Simulation summary

Calculations on the Al-N pair (Al_Hf–N_O) in hafnium oxide (HfO2) (space group Pca21) (charge -1, spin 1/2, on the O site with 3 Hf at a mean 2.10 Å, about C1 symmetry, nucleus: O with 3 Hf at 2.04 to 2.14 Å, 2.88 Å from the atom with the most spin) with PBEsol on HSE06 geometries (remark: the electron may be partly the host's own) yield an isotropic ¹⁷O hyperfine coupling a of -7.13 MHz, an axial ¹⁷O hyperfine coupling b (A∥ = a + 2b) of -3.77 MHz, a quadrupole coupling eQVzz/h of ¹⁷O of 1.70 MHz and a net spin on the atom (in its Voronoi cell) of 0.023 electrons.